Simulation summary

r2SCAN+rVV10 gives CuCr2O7·2H2O [#14] a conduction-band mass along the layers of 14 m_0, a m*_DOS (electrons) of 9.5 m_0, a N_c at 300 K of 7.3e+20 cm⁻³, a ΔE to next CB (same spin) of 0.00 eV, an absolute energy difference between the majority- and minority-spin conduction band edges of 0.50 eV and a hole eff. mass of 18 m_0. r2SCAN+rVV10 gives darapskite (Na3(NO3)(SO4)·H2O) a conduction-band mass along the layers of 5.5 m_0, a m*_DOS (electrons) of 12 m_0, a N_c at 300 K of 1e+21 cm⁻³, a gap to the next-higher conduction band of 0.00 eV, a hole eff. mass of 29 m_0 and a hole eff. mass (in-plane) of 20 m_0. r2SCAN+rVV10 predicts that Pd2AuF11 [Ibam] has a conduction-band mass along the layers of 7.6 m_0, a m*_DOS (electrons) of 6.0 m_0, a N_c at 300 K of 3.7e+20 cm⁻³, a gap to the next-higher conduction band of 0.00 eV, a hole eff. mass of 10 m_0 and a hole eff. mass (in-plane) of 11 m_0. r2SCAN+rVV10 gives LiNb6Cl19 [#51] a conduction-band mass along the layers of 12 m_0, a m*_DOS (electrons) of 7.1 m_0, a N_c at 300 K of 4.7e+20 cm⁻³, a gap to the next-higher conduction band of 0.00 eV, a hole eff. mass of 5.2 m_0 and a hole eff. mass (in-plane) of 5.2 m_0. r2SCAN+rVV10 gives C8H11ClCoN3O5P [#12] a conduction-band mass along the layers of 15 m_0, a m*_DOS (electrons) of 8.8 m_0, a N_c at 300 K of 6.5e+20 cm⁻³, a ΔE to next CB (same spin) of 0.00 eV, an absolute energy difference between the majority- and minority-spin conduction band edges of 0.39 eV and a hole eff. mass of 23 m_0. r2SCAN+rVV10 predicts that Bi(N3)3 [#2] has a conduction-band mass along the layers of 0.83 m_0, a m*_DOS (electrons) of 2.7 m_0, a N_c at 300 K of 1.1e+20 cm⁻³, a gap to the next-higher conduction band of 0.53 eV, a hole eff. mass of 1.2 m_0 and a hole eff. mass (in-plane) of 1.3 m_0. r2SCAN+rVV10 gives YInI4 [C2/m] a conduction-band mass along the layers of 0.69 m_0, a m*_DOS (electrons) of 2.3 m_0, a N_c at 300 K of 8.9e+19 cm⁻³, a gap to the next-higher conduction band of 1.19 eV, a hole eff. mass of 0.62 m_0 and a hole eff. mass (in-plane) of 0.47 m_0. r2SCAN+rVV10 gives Bi3PS3 [#11] a conduction-band mass along the layers of 0.21 m_0, a m*_DOS (electrons) of 0.51 m_0, a N_c at 300 K of 9.2e+18 cm⁻³, a gap to the next-higher conduction band of 0.16 eV, a hole eff. mass of 0.20 m_0 and a hole eff. mass (in-plane) of 0.14 m_0. r2SCAN+rVV10 predicts that C32H28Cu2N4O12 [P-1] has a conduction-band mass along the layers of 50 m_0, a m*_DOS (electrons) of 10 m_0, a N_c at 300 K of 8.5e+20 cm⁻³, a ΔE to next CB (same spin) of 0.00 eV, an absolute energy difference between the majority- and minority-spin conduction band edges of 1.14 eV and a hole eff. mass of 22 m_0. r2SCAN+rVV10 predicts that CrPSe3S [#12] has a conduction-band mass along the layers of 0.45 m_0, a m*_DOS (electrons) of 0.76 m_0, a N_c at 300 K of 1.7e+19 cm⁻³, a ΔE to next CB (same spin) of 0.06 eV, a hole eff. mass of 1.1 m_0 and a hole eff. mass (in-plane) of 0.72 m_0. r2SCAN+rVV10 predicts that Pt2IrO6 [#12] has a conduction-band mass along the layers of 2.5 m_0, a m*_DOS (electrons) of 4.7 m_0, a N_c at 300 K of 2.6e+20 cm⁻³, a ΔE to next CB (same spin) of 1.30 eV, a hole eff. mass of 2.6 m_0 and a hole eff. mass (in-plane) of 1.8 m_0. r2SCAN+rVV10 gives RuOClF [#44] a conduction-band mass along the layers of 0.37 m_0, a m*_DOS (electrons) of 4.1 m_0, a N_c at 300 K of 2.1e+20 cm⁻³, a ΔE to next CB (same spin) of 0.00 eV, a hole eff. mass of 0.67 m_0 and a hole eff. mass (in-plane) of 0.45 m_0. DFT-r2SCAN predicts that KPuSn2F8 [P-1] has a conduction-band mass along the layers of 21 m_0, a m*_DOS (electrons) of 9.7 m_0, a N_c at 300 K of 7.6e+20 cm⁻³, a ΔE to next CB (same spin) of 0.33 eV, an absolute energy difference between the majority- and minority-spin conduction band edges of 0.65 eV and a m*_DOS,h of 32 m_0. r2SCAN+rVV10 gives AgPdCl6 [#15] a conduction-band mass along the layers of 6.8 m_0, a m*_DOS (electrons) of 13 m_0, a N_c at 300 K of 1.2e+21 cm⁻³, a ΔE to next CB (same spin) of 0.49 eV, a hole eff. mass of 2.3 m_0 and a hole eff. mass (in-plane) of 2.4 m_0. r2SCAN+rVV10 predicts that C14H10CdN12S2 [#14] has a conduction-band mass along the layers of 11 m_0, a m*_DOS (electrons) of 12 m_0, a N_c at 300 K of 1e+21 cm⁻³, a gap to the next-higher conduction band of 0.00 eV, a hole eff. mass of 4.2 m_0 and a hole eff. mass (in-plane) of 2.8 m_0. r2SCAN+rVV10 gives LiCuGeS3 [#11] a conduction-band mass along the layers of 0.30 m_0, a m*_DOS (electrons) of 1.0 m_0, a N_c at 300 K of 2.6e+19 cm⁻³, a gap to the next-higher conduction band of 0.35 eV, a hole eff. mass of 1.3 m_0 and a hole eff. mass (in-plane) of 0.86 m_0. r2SCAN+U+rVV10 predicts that CrSn2F6 [#2] has a conduction-band mass along the layers of 1.1 m_0, a m*_DOS (electrons) of 2.1 m_0, a N_c at 300 K of 7.5e+19 cm⁻³, a ΔE to next CB (same spin) of 0.34 eV, a hole eff. mass of 6.6 m_0 and a hole eff. mass (in-plane) of 6.3 m_0. r2SCAN+U+rVV10 predicts that Mn2VBr6 [C2/m] has a conduction-band mass along the layers of 1.3 m_0, a m*_DOS (electrons) of 4.5 m_0, a N_c at 300 K of 2.4e+20 cm⁻³, a ΔE to next CB (same spin) of 0.15 eV, a hole eff. mass of 7.4 m_0 and a hole eff. mass (in-plane) of 5.0 m_0. r2SCAN+rVV10 predicts that ZrSe2IBr [P-1] has a conduction-band mass along the layers of 3.1 m_0, a m*_DOS (electrons) of 4.7 m_0, a N_c at 300 K of 2.6e+20 cm⁻³, a gap to the next-higher conduction band of 0.52 eV, a hole eff. mass of 1.9 m_0 and a hole eff. mass (in-plane) of 2.3 m_0. r2SCAN+U+rVV10 predicts that Tl2NiCl2F2 [#12] has a conduction-band mass along the layers of 3.5 m_0, a m*_DOS (electrons) of 9.7 m_0, a N_c at 300 K of 7.6e+20 cm⁻³, a ΔE to next CB (same spin) of 0.25 eV, a hole eff. mass of 1.6 m_0 and a hole eff. mass (in-plane) of 1.4 m_0. r2SCAN+U+rVV10 predicts that V3IBr7 [#8] has a conduction-band mass along the layers of 4.3 m_0, a m*_DOS (electrons) of 8.9 m_0, a N_c at 300 K of 6.7e+20 cm⁻³, a ΔE to next CB (same spin) of 0.04 eV, an absolute energy difference between the majority- and minority-spin conduction band edges of 1.66 eV and a hole eff. mass of 9.3 m_0. r2SCAN+rVV10 gives Mg3In2Cl8 [#12] a conduction-band mass along the layers of 1.9 m_0, a m*_DOS (electrons) of 4.9 m_0, a N_c at 300 K of 2.7e+20 cm⁻³, a gap to the next-higher conduction band of 0.02 eV, a hole eff. mass of 1.2 m_0 and a hole eff. mass (in-plane) of 2.9 m_0. r2SCAN+rVV10 gives NaUBr6 [#15] a conduction-band mass along the layers of 25 m_0, a m*_DOS (electrons) of 20 m_0, a N_c at 300 K of 2.3e+21 cm⁻³, a ΔE to next CB (same spin) of 0.01 eV, a m*_DOS,h of 27 m_0 and a valence band effective density of states N_v at 300 K of 3.5e+21 cm⁻³. r2SCAN+rVV10 predicts that SnTcBr6 [C2/m] has a conduction-band mass along the layers of 1.3 m_0, a m*_DOS (electrons) of 2.1 m_0, a N_c at 300 K of 7.4e+19 cm⁻³, a ΔE to next CB (same spin) of 0.07 eV, a hole eff. mass of 0.49 m_0 and a hole eff. mass (in-plane) of 0.33 m_0. r2SCAN+rVV10 gives C12H16Br2N2Na2O7S2 [#5] a conduction-band mass along the layers of 10 m_0, a m*_DOS (electrons) of 12 m_0, a N_c at 300 K of 1e+21 cm⁻³, a gap to the next-higher conduction band of 0.00 eV, a hole eff. mass of 39 m_0 and a hole eff. mass (in-plane) of 28 m_0. r2SCAN+rVV10 gives In2Te5(II) a conduction-band mass along the layers of 0.42 m_0, a m*_DOS (electrons) of 0.74 m_0, a N_c at 300 K of 1.6e+19 cm⁻³, a gap to the next-higher conduction band of 0.00 eV, a hole eff. mass of 0.61 m_0 and a hole eff. mass (in-plane) of 0.51 m_0. r2SCAN+U+rVV10 gives InCrBr6 [#5] a conduction-band mass along the layers of 13 m_0, a m*_DOS (electrons) of 11 m_0, a N_c at 300 K of 9.1e+20 cm⁻³, a ΔE to next CB (same spin) of 0.01 eV, a hole eff. mass of 2.6 m_0 and a hole eff. mass (in-plane) of 3.4 m_0. r2SCAN+rVV10 gives Ti3O5(OH)2 [#12] a conduction-band mass along the layers of 2.2 m_0, a m*_DOS (electrons) of 7.2 m_0, a N_c at 300 K of 4.8e+20 cm⁻³, a gap to the next-higher conduction band of 0.05 eV, a hole eff. mass of 11 m_0 and a hole eff. mass (in-plane) of 11 m_0. r2SCAN+rVV10 predicts that LuTiO3I [C2/m] has a conduction-band mass along the layers of 5.0 m_0, a m*_DOS (electrons) of 7.9 m_0, a N_c at 300 K of 5.5e+20 cm⁻³, a gap to the next-higher conduction band of 0.24 eV, a hole eff. mass of 0.81 m_0 and a hole eff. mass (in-plane) of 0.54 m_0. r2SCAN+rVV10 gives C4H5DyN2O7S [P21/c] a conduction-band mass along the layers of 13 m_0, a m*_DOS (electrons) of 8.1 m_0, a N_c at 300 K of 5.7e+20 cm⁻³, a gap to the next-higher conduction band of 0.00 eV, a hole eff. mass of 2.4 m_0 and a hole eff. mass (in-plane) of 1.6 m_0. r2SCAN+rVV10 gives SrMgI4 [#10] a conduction-band mass along the layers of 0.33 m_0, a m*_DOS (electrons) of 0.41 m_0, a N_c at 300 K of 6.6e+18 cm⁻³, a gap to the next-higher conduction band of 0.73 eV, a hole eff. mass of 0.96 m_0 and a hole eff. mass (in-plane) of 2.5 m_0. r2SCAN+rVV10 gives InSCl [#14] a conduction-band mass along the layers of 0.35 m_0, a m*_DOS (electrons) of 0.36 m_0, a N_c at 300 K of 5.5e+18 cm⁻³, a gap to the next-higher conduction band of 0.00 eV, a hole eff. mass of 2.7 m_0 and a hole eff. mass (in-plane) of 6.6 m_0.